Calculated properties

compound & theory & remark & result \\
\hline
one Al adatom on freestanding monolayer h-BN with a ring vacancy of six atoms & r2SCAN+rVV10 & not checked against measurements; the atom falls into the opening, which then holds it; leaving the opening costs more & penetration barrier through the sheet from the landing site 0.00 eV \\
Bi single atom on freestanding 1H-MoS$_{2}$ (monolayer) with a 21.8° tilt grain boundary of 5-7 dislocation cores and S-S bonds & r2SCAN+rVV10 & not checked against measurements; assumes that the spin changes freely & penetration barrier through the sheet from the landing site 2.64 eV \\
one Rh atom adsorbed on 2% biaxially tensile-strained free-standing pristine graphene & r2SCAN+rVV10 & not checked against measurements & penetration barrier through the sheet from the landing site 7.99 eV \\
single Ir atom on freestanding 1H-WSe$_{2}$ monolayer with one Se vacancy in the top Se layer & HSE06+rVV10 on r2SCAN+rVV10 geometries & not checked against measurements; from below, a trap on the path costs more to leave & permeation barrier through the sheet from the upper side, relative to the adsorption site where the atom lands 3.60 eV; activation energy for passing through the sheet from below, starting from the landing site 0.38 eV \\
single Sn atom on freestanding pristine monolayer 1T-ZrS$_{2}$ & rev-vdW-DF2 on r2SCAN+rVV10 geometries & not checked against measurements; assumes that the spin changes freely & penetration barrier through the sheet from the landing site 3.92 eV \\
single Bi atom on free-standing ML 1H-WSe$_{2}$ with an in-plane Se divacancy, both vacancies in the top face at adjacent sites & rev-vdW-DF2 on r2SCAN+rVV10 geometries & not checked against measurements & permeation barrier through the sheet from the upper side, relative to the adsorption site where the atom lands 6.40 eV; activation energy for passing through the sheet from below, starting from the landing site 3.62 eV \\
one Sn atom on a substrate-free 1T-PtSe$_{2}$ single layer with an isolated Se vacancy in the upper atomic plane of Se & HSE06+rVV10 on r2SCAN+rVV10 geometries & not checked against measurements; from below, a trap on the path costs more to leave; leaving the opening costs more & permeation barrier through the sheet from the upper side, relative to the adsorption site where the atom lands 1.83 eV; activation energy for passing through the sheet from below, starting from the landing site 0.92 eV \\
single Bi adatom on a free-standing pristine GaS monolayer & r2SCAN+rVV10 & not checked against measurements; assumes that the spin changes freely & penetration barrier through the sheet from the landing site 3.53 eV \\
lone Zn atom on a substrate-free pristine 1H-MoSe$_{2}$ single layer & RPBE on r2SCAN+rVV10 geometries & not checked against measurements & penetration barrier through the sheet from the landing site 4.02 eV \\
one Sc atom on free-standing monolayer h-BN with a four-atom hole (one N and its three neighbours) & r2SCAN+rVV10 & not checked against measurements; leaving the opening costs more & penetration barrier through the sheet from the landing site 0.00 eV \\
single Rh atom on Se-deficient freestanding monolayer 1T-HfSe$_{2}$, with a closest pair of Se atoms removed from the top and bottom surfaces & RPBE on r2SCAN+rVV10 geometries & not checked against measurements; the empty opening is metastable; assumes that the spin changes freely; leaving the opening costs more & penetration barrier through the sheet from the landing site 1.33 eV \\
one Na atom on a substrate-free 1T-SnS$_{2}$ single layer with an isolated S vacancy in the upper atomic plane of S & rev-vdW-DF2 on r2SCAN+rVV10 geometries & not checked against measurements; a trap on the path costs more to leave & permeation barrier through the sheet from the upper side, relative to the adsorption site where the atom lands 1.34 eV; activation energy for passing through the sheet from below, starting from the landing site 1.81 eV \\